Simulation summary

AlInCu2Te4 (I-42m, tetragonal); HSE06+D3; calculated direct gap E_g^dir 1.34 eV; density 5.87 g/cc
Zn5SbO7F (Pmn21, orthorhombic); DFT-HSE06; calculated direct gap E_g^dir 3.18 eV; density 6.05 g/cc; formation energy ΔE_cp relative to the most competing phases -1 meV per atom
Cr2W3O12 (Pbcn); DFT-HSE06; calculated direct gap E_g^dir 4.65 eV
Ca5Ge2Te2 (Cmce, orthorhombic); DFT-HSE06; calculated direct gap E_g^dir 1.60 eV; calculated E_g (with SOC) 1.48 eV